Simulation summary

r²SCAN gives a EuPt4In(111) slab [No. 216] (terminated by a half-occupied layer of In, with 3 Pt beneath) a vacuum work function of 4.67 eV.
r²SCAN predicts that the (011) surface of Hf2AlSi2 [Immm] (ending in HfSi over HfSi) has a vacuum work function of 3.96 eV.
Experiment gives Zr (α, P63/mmc) a work function of 4.05 eV. r²SCAN predicts that a zirconium(10-10) slab [No. 194] (terminated by a half-occupied layer of Zr, with Zr beneath) has a vacuum work function of 3.62 eV.
r²SCAN gives an Y2Zr3Zn2(0001) slab [No. 160] (Y-terminated, with 2 Zr beneath) a vacuum work function of 2.77 eV.